Simulation summary

At the r2SCAN+rVV10 level, amorphous HfO2-WO3 (molar ratio 72:28) (remark: a learned potential made the glass) shows a mean Born charge (Hf) of 5.11 e, a mean Born charge (O) of -2.28 e and a mean Born charge (W) of 5.41 e. At the r2SCAN+rVV10 level, amorphous SiO2-Na2O-B2O3 (molar ratio 70.1:19.5:10.4) (remark: a learned potential made the glass) shows a mean Born charge (B) of 2.06 e, a mean Born charge (Na) of 1.07 e, a mean Born charge (O) of -1.57 e and a mean Born charge (Si) of 3.05 e. At the r2SCAN+rVV10 level, amorphous Sc2O3-Al2O3-La2O3 (molar ratio 46:33:21) (remark: a learned potential made the glass) shows a mean Born charge (Al) of 2.77 e, a mean Born charge (La) of 4.10 e, a mean Born charge (O) of -2.29 e and a mean Born charge (Sc) of 3.61 e. At the r2SCAN+rVV10 level, amorphous B2O3-P2O5-CaO (molar ratio 52.1:18.8:29.1) (remark: a learned potential made the glass) shows a mean Born charge (B) of 2.33 e, a mean Born charge (Ca) of 2.45 e, a mean Born charge (O) of -1.58 e and a mean Born charge (P) of 3.46 e. At the r2SCAN+rVV10 level, amorphous Ti71Nb29 oxide (remark: a learned potential made the glass) shows a mean Born charge (Nb) of 6.36 e, a mean Born charge (O) of -2.66 e and a mean Born charge (Ti) of 5.41 e. At the r2SCAN+rVV10 level, amorphous Ge28As26Sb15Se31 (remark: a learned potential made the glass) shows a mean Born charge (As) of -0.52 e, a mean Born charge (Ge) of 1.82 e, a mean Born charge (Sb) of 1.72 e and a mean Born charge (Se) of -2.09 e. According to r2SCAN+rVV10, amorphous Sb42Se39As19 (remark: a learned potential made the glass) has a mean Born charge (As) of -0.30 e, a mean Born charge (Sb) of 2.32 e and a mean Born charge (Se) of -2.38 e. At the r2SCAN+rVV10 level, amorphous ZnO-Ga2O3-WO3 (molar ratio 66.7:11.1:22.2) (remark: a learned potential made the glass) shows a mean Born charge (Ga) of 3.06 e, a mean Born charge (O) of -2.01 e, a mean Born charge (W) of 5.41 e and a mean Born charge (Zn) of 2.22 e. At the r2SCAN+rVV10 level, amorphous Si50Al36Ti14 oxide (remark: a learned potential made the glass) shows a mean Born charge (Al) of 2.79 e, a mean Born charge (O) of -1.76 e, a mean Born charge (Si) of 3.32 e and a mean Born charge (Ti) of 3.92 e. At the r2SCAN+rVV10 level, amorphous As26Ge21Te43Se10 (remark: a learned potential made the glass) shows a mean Born charge (As) of 0.52 e, a mean Born charge (Ge) of 2.08 e, a mean Born charge (Se) of -1.70 e and a mean Born charge (Te) of -0.90 e. At the r2SCAN+rVV10 level, amorphous Ta95Hf5 oxide (remark: a learned potential made the glass) shows a mean Born charge (Hf) of 5.37 e, a mean Born charge (O) of -2.51 e and a mean Born charge (Ta) of 6.25 e. At the r2SCAN+rVV10 level, amorphous Si0.78La0.16B0.06O0.87N0.68 (remark: a learned potential made the glass) shows a mean Born charge (B) of 2.08 e, a mean Born charge (La) of 3.91 e, a mean Born charge (N) of -2.30 e, a mean Born charge (O) of -1.96 e and a mean Born charge (Si) of 3.24 e.